Computed values

PET-OMat-S (machine-learned potential) run on chalcopyrite CuInTe₂, (110) facet, 8.7 Å thick film finished: surface energy σ = 0.3 J/m^2